{"compound": "gas-phase dissociative ionization e⁻ + CuF(hfac) → Cu(hfac) + F⁺ + 2 e⁻", "system": "hfac: hexafluoroacetylacetonato", "method": "PBE0-D3(BJ)//ωB97X-D3(BJ)", "remark": "not checked against measurements; the double hybrid and the other functionals disagree", "thermochemical reaction threshold ΔE(0 K) [eV]": 21.15}
{"compound": "carbon", "space_group": "Fd-3m, #227", "system": "substitutional hafnium impurity, ground-state configuration in each charge state", "method": "DD-r²SCAN", "lowest principal value of the force dipole tensor at defect charge q = -1, Fermi level at the top of the valence band (positive when it dilates the crystal) [eV]": 41.1, "intermediate principal value of the elastic dipole tensor (positive = expansive) for charge state -1, Fermi level at the VBM [eV]": 52.0, "P1 in the -1 charge state for EF = Ev (elastic dipole principal values ordered P1 ≥ P2 ≥ P3, positive for dilatation of the crystal) [eV]": 52.0}
{"compound": "β-Ga2O3(010) (clean surface)", "system": "etch step *Ga + *OH + HBr(g) → *Ga-Br + H2O(g) (HBr turning OH into H2O; once the site has reacted with 1 HBr), cell area 1.37 nm²", "method": "HSE06-D3(BJ)//r²SCAN+rVV10", "remark": "the surface is metastable, as it has a lower form", "bottom of the slab's unoccupied states relative to vacuum at the end of the step, with any evolved gas removed [eV]": -4.47}
{"compound": "clean (111) surface of palladium", "system": "N atom (in H3N2; bonded to H and N, and to Pd of the surface) of the adsorbed product of the step N2H4 → NHNH2* + H* (N2H4 dissociates at a bond to H), adsorbed at an areal density of 0.95/nm²", "method": "r²SCAN ΔSCF on r²SCAN+rVV10 geometries", "remark": "the product may have lower forms", "N 1s binding energy (referenced to the Fermi level, calibrated to one measured line) [eV]": 398.03}
{"compound": "molybdenum", "space_group": "Im-3m, #229", "system": "(100) cleavage with Te replacing Mo atoms at the fracture plane, 1 Te per 4 primitive in-plane unit cells (planar density 2.52 × 10¹⁴ cm⁻²), electrically neutral cell, fracture plane between layers initially 1.58 Å apart", "method": "RPBE on rescaled r²SCAN geometries", "remark": "not checked against measurements; may be of another magnetic state", "relaxed work of separation W_sep (both surfaces combined) [J m⁻²]": 4.59}
{"compound": "clean α-Al2O3(0001) surface", "system": "ligand transfer O* + BF3 → O-BF2* + F*, which hands F to a top Al atom (originally bonded to 3 O), 1.37 nm² supercell", "method": "r²SCAN+rVV10", "remark": "other bonds change too", "length of the newly formed F-Al bond in the product [Å]": 1.65, "length of the newly formed B-O bond in the product [Å]": 1.45}
{"compound": "aluminum nitride", "system": "oxygen at the nitrogen position neighboring sulfur at the nitrogen position, charge +1, spin 1/2, about C1 symmetry, nucleus: Al with 4 N at 1.88 to 1.91 Å, 3.25 Å from the atom with the most spin", "method": "DD-PBE0 on HSE06 geometries", "remark": "this charge is never the stable one; the isotropic part lacks core polarization", "isotropic component of the aluminum-27 hyperfine interaction [MHz]": 29.0, "b(²⁷Al) = (A∥ − A_iso)/2 [MHz]": 1.51}
{"compound": "3C-silicon carbide", "system": "gold at the carbon position, q = +2, 1 unpaired spin, defect density 1e20 cm⁻³, without phonon-carrier scattering", "method": "r²SCAN + T-matrix and Boltzmann transport", "remark": "this method missed its lab check on dopants that give free carriers; the defect's scattering is probably a little low; leaves out scattering by the defect's spin or reorientation; may not be converged in the phonon mesh; rough, as its electronic state depends on the k-points; its structure depends on the supercell's size", "phonon thermal conductivity kph at 300 K for a Casimir length of 20 nm [W m⁻¹ K⁻¹]": 28.3, "phonon thermal conductivity kph at 300 K for a Casimir length of 100 nm [W m⁻¹ K⁻¹]": 59.1, "phonon thermal conductivity kph at 300 K for a Casimir length of 1000 nm [W m⁻¹ K⁻¹]": 91.2}
{"compound": "reaction of Si(NH2)(OH)2-N(SiH3)2 (Si3N4 cluster model) with two HF in water to break the Si–N bond", "system": "reactants plus 3 explicit H2O, preformed etchant complex conc. 1 M, associative mechanism", "method": "PBE0-D3(BJ)/SMD//B3LYP-D4", "remark": "this method missed its lab check", "Gibbs free energy change for forming the third intermediate (adduct) from the isolated reactants at 25 °C [kJ mol⁻¹]": -30.8, "Gibbs free energy of the fourth transition state (3 H transfers) relative to the separated reactants at 25 °C [kJ mol⁻¹]": -0.7, "Gibbs free energy of the fourth intermediate (adduct) relative to the separated reactants at 25 °C [kJ mol⁻¹]": -43.0, "free energy of TS5 (Si-N bond breaking) at 25 °C with respect to the separated reactants [kJ mol⁻¹]": -31.9, "Gibbs free energy of the product complex relative to the separated reactants at 25 °C [kJ mol⁻¹]": -82.5}
{"compound": "gallium(III) nitride", "space_group": "P6_3mc, #186", "system": "interstitial Na at the threading screw (c-type) dislocation, [0001] Burgers vector, [0001] line, energetically preferred core among those found, defect–defect distance along the line 10.4 Å", "method": "HSE06 on r²SCAN geometries", "remark": "the same calculation in r2SCAN missed its lab check in Si", "defect–dislocation binding energy at EF = EV + 1.36 eV, positive for attraction [eV]": 1.71, "defect–dislocation binding energy at EF = EV + 3.07 eV, positive for attraction [eV]": 3.49}
{"compound": "FeSi2", "space_group": "P4/mmm", "system": "randomly placed Si atoms on Fe sites, 6.2 per 100 lattice sites, or 19% of the Fe sites, begun with parallel moments, atoms at rest, averaged over directions, two spin channels in parallel", "method": "r²SCAN + Kubo-Greenwood on PBEsol geometries", "remark": "spin mixing could raise it; the true value may be far higher, owing to localization; the host has few or slow carriers, so it may be off severalfold; some moments ended antiparallel, which may not be the lowest order; a cell changed shape, which a film might not allow; this functional tends to overestimate metals' moments", "residual (zero-temperature) resistivity [μΩ·cm]": 339, "residual electrical resistivity normalized by defect concentration [μΩ cm per % of sites]": 54}
{"compound": "zinc(II) oxide", "system": "zinc-site vacancy neighboring hydrogen at an interstitial site, spin magnetic moments of 1 and 0 μB in charge states 0 and -1, respectively", "method": "DD-r²SCAN", "remark": "such values missed their lab check", "Franck–Condon shift dFC in charge state 0, from the geometry of charge state -1 [eV]": 0.73, "Huang-Rhys parameter for charge state 0, from the relaxed geometry of charge state -1": 24, "effective phonon energy ħΩ in charge state 0, along the 0/-1 configuration coordinate [meV]": 25, "Franck–Condon shift dFC in charge state -1, from the geometry of charge state 0 [eV]": 0.99, "Huang-Rhys parameter for charge state -1, from the relaxed geometry of charge state 0": 29, "effective phonon energy ħΩ in charge state -1, along the 0/-1 configuration coordinate [meV]": 30}
{"compound": "beta-silicon nitride", "system": "hafnium at the silicon position neighboring magnesium at the silicon position, spin magnetic moments of 0 and 1 μB in charge states 0 and -1, respectively", "method": "HSE06", "remark": "such energies were too low in their lab check", "Eem for electron capture at q = 0 (vertical, if radiative) [eV]": 1.40, "vertical photoionization energy for hole emission from charge state 0 [eV]": 4.37}
{"compound": "BH3(ads) → BH2(ads) + H(ads) on Rh(211) with 1.7 nm⁻² of preadsorbed hexafluoroacetylacetonate", "system": "1.78 nm² cell, hfac: hexafluoroacetylacetonate", "method": "rev-vdW-DF2", "remark": "this method missed its lab check on clean surfaces' barriers; the layer has a lower arrangement that the search missed; the search may have missed a lower arrangement of the layer", "activation energy (Ea) relative to the adsorbed reactant state [eV]": 0.26, "reverse Ea relative to isolated adsorbed products [eV]": 0.59}
{"compound": "titanium disilicide", "space_group": "Fddd, #70", "system": "free-standing wire, 1.28 nm across and running along [001],, a shortest and c longest, Ti26Si52 per period, 78 atoms in total", "method": "PBEsol on rescaled r²SCAN geometries", "remark": "partly reconstructed from the ideal cut; functionals differ widely on its moments", "N(EF) [states/(eV atom)]": 0.389}
{"compound": "V_O+Cl near the a-Al2O3/ZnO(11-20) interface", "system": "0.5 Å into the a-Al2O3 from interface 1", "method": "HSE06", "remark": "one site in one model", "net spin magnetic moment in charge state +1 [μ_B]": 0.00, "distance from the Cl atom to its nearest bonded neighbor, Al, in the +1 charge state [Å]": 2.237, "IAO-based partial atomic charge on Cl at total charge +1 [e]": -0.34}
{"compound": "hydroxylated monoclinic HfO2(-111), with 2.3 terminal OH and 2.3 bridging OH per nm²", "system": "C atom (in C10H24N3W; bonded to N and 3 C; C-N 1.44 Å, C-C 1.53 to 1.54 Å) of the adsorbed product of the step O-H* + W(NtBu)2(NMe2)2 → O-W(NtBu)2(NMe2)* + HNMe2, coverage 0.76 per nm²", "method": "r²SCAN ΔSCF on r²SCAN+rVV10 geometries", "remark": "its lab check passed, but had no case like this; the product may have lower forms", "BE(C 1s) relative to E_vac of the surface prior to adsorption (single-line experimental calibration) [eV]": 291.20}
{"compound": "Au monomer on Cu(110)", "method": "transition-state theory on RPBE with r²SCAN+rVV10's prefactor", "remark": "the same calculation in r2SCAN+rVV10 missed its lab check on barriers", "hop frequency per pathway in the easiest direction at 25 °C [s⁻¹]": 2.8e+06, "hop frequency per pathway in the easiest direction at 100 °C [s⁻¹]": 3.9e+07, "hop frequency per pathway in the easiest direction at 250 °C [s⁻¹]": 8.1e+08, "hop frequency per pathway in the easiest direction at 400 °C [s⁻¹]": 4.3e+09}
{"compound": "Ta substituting for Co at the coincidence interface of Si-terminated CoSi2(111) with two sheets of graphene", "system": "substituting for Co 0.5 Å from the interface plane, one solute atom per 1.10 nm², matched at 3:7 surface cells, rotated by 10.9°, graphene strained by 0.1% and 0.1%", "method": "r²SCAN+rVV10", "remark": "not checked against measurements; an idealized interface, with no sites tried inside the graphene; the boundary rebuilt around the solute; the solute relaxes over 1 Å off that site", "segregation energy from its most stable form, off the lattice sites beside an empty Co site, in bulk CoSi2 (negative if bound) [eV]": -1.74}
{"compound": "a-InGaZnO (In:Ga:Zn = 1:4:1)", "system": "O atom (neighbours Ga at 1.80 Å (which has 4 O), Zn at 1.91 Å (4 O), In at 2.39 Å (5 O)), quenched structure 8, no defects, broadening of 1 eV, energy axis shifted so the ZnO peak matches experiment", "method": "r²SCAN with a full core hole", "remark": "such values missed their lab check; a learned potential made the glass", "leading-edge position of the O K-edge XAS at σ_abs = 0.25 Mb [eV]": 531.62, "centroid energy of the O K-edge absorption spectrum between 528 and 548 eV [eV]": 538.46, "energy of the 1st of 5 peaks in the oxygen K-edge X-ray absorption spectrum [eV]": 533.2, "O K-edge XAS peak position (peak 2 of 5) [eV]": 536.0, "energy position of peak 3 of 5 in the O K-edge absorption spectrum [eV]": 538.0, "E_peak (O K-edge XAS, peak 4 of 5) [eV]": 543.1}
{"compound": "indium gallium zinc oxide", "space_group": "R3m, #160", "system": "cadmium at the indium position", "method": "r²SCAN", "remark": "this charge state isn't settled", "nearest-neighbor Cd-O distance (charge state +1) [Å]": 2.25, "Cd dopant offset from the lattice site at q = +1 [Å]": 0.07}
{"compound": "hafnium monocarbide", "space_group": "Fm-3m, #225", "system": "indium hopping between interstitial positions", "method": "optB86b-vdW on r²SCAN geometries", "remark": "not checked against measurements", "3D migration barrier [eV]": 3.25, "solution energy at the highest saddle point, relative to bulk In [eV]": 12.97, "ΔE (true interstitial − most stable form, on a host atom's site) [eV]": 1.81, "interstitial migration energy Em along a path that never takes a substitutional site [eV]": 1.44}
{"compound": "rutile SnO2", "space_group": "P42/mnm", "system": "Ca on Sn's site, net spin 1 μB at charge -1 and 0 μB at charge -2", "method": "DD-r²SCAN", "(-1/-2) charge transition level above the VBM [eV]": 1.82, "(-1/-2) charge transition level below the CBM [eV]": 2.17}
{"compound": "(110) CuBr surface", "system": "reaction Cu(TMEDA)* + Br* → Cu vacancy + CuBr(TMEDA)(g) (TMEDA = tetramethylethylenediamine) at a top Cu atom (originally bonded to 3 Br), 1.78 nm² supercell", "method": "r²SCAN+rVV10", "remark": "not checked against measurements; the whole slab distorted, so it may not be the real surface", "ΔE_des of the etch product [eV]": 1.97}